{"compound": "BN", "space_group": "F-43m", "system": "Sb on B's site, charge +1, 1 unpaired electron", "method": "GGA-PBEsol", "remark": "from a small supercell, whose images affect the defect strongly", "Sb–N interatomic distance (3 closest N neighbours) [angstrom]": 1.91, "Sb–N bond-stretching stiffness for each of the 3 N atoms closest to Sb [eV/Å²]": 26.3, "interatomic distance r(Sb–N) to the 4th closest N atom [angstrom]": 1.93, "spring constant along the line from antimony to the 4th closest nitrogen atom [eV/Å²]": 28.0}
{"compound": "wurtzite gallium mononitride", "space_group": "P6_3mc", "system": "antimony at the gallium position, in the q = +2 charge state", "method": "r²SCAN", "Sb–N interatomic distance (3 closest N neighbours) [angstrom]": 1.99, "Sb–N bond-stretching stiffness for each of the 3 N atoms closest to Sb [eV/Å²]": 15.3, "interatomic distance r(Sb–N) to the 4th closest N atom [angstrom]": 2.01, "spring constant along the line from antimony to the 4th closest nitrogen atom [eV/Å²]": 14.3}